an In dangling bond (backed by two As and two O) with added Cl near the interface of Al2O3 on In-terminated InAs(001), 1.0 Å into the InAs from interface 1, the upper cation-terminated (001) face of InAs against Al2O3 | HSE06 hybrid DFT (remark: one site in one model; the site was built around H, so may be tight; a lower structure may be missing; the passivant also bonds to other atoms; includes a wider rearrangement of the stack; not checked against measurements) | energy released on binding a free Cl atom when E_F lies at the top of the InAs valence band: 1.01 eV | energy gain on capture of a neutral Cl atom from vacuum (Fermi level at the centre of the InAs gap, positive if exothermic): 1.14 eV | energy released on binding a free Cl atom with the Fermi level at the bottom of the InAs conduction band: 1.26 eV
alpha-cristobalite SiO₂ (101) surface carrying 4.9 × 10¹⁴ single silanols/cm², band of the umbrella of CH3 bonded to Si (3 modes per cell) at the reacting site before the step O-SiMe3* + HfCl4 → O-HfCl3* + SiMe3Cl (earlier: SiMe3(NMe2) binds at O-H and loses NMe2 as HNMe2), 1.6 nm² supercell | DFT (PBEsol) (remark: not checked against measurements; rough, from few k-points) | infrared intensity per cell, sum of the two in-plane polarizations: 99 km/mol